First-principles data

amorphous Si3N4 with 4.3 NH2 and 4.3 NH per nm², etch step (*N)SiF3 + HCl(g) → *NH + SiClF3(g) (HCl breaking the last Si-N back bond; once the site has reacted with 2 HF), at the Si that starts bonded to F at 1.58, F at 1.58, F at 1.58 and N at 1.67 Å, whose 1.67 Å bond breaks, 1.16 nm² cell by r2SCAN+rVV10 (remark: its edge-sharing tetrahedra may be unusually reactive; one patch of a glass that a learned potential made; one site of one small amorphous model; the surface is metastable, as it has a lower form) => N–H distance of the newly created bond at the product geometry 1.01 Å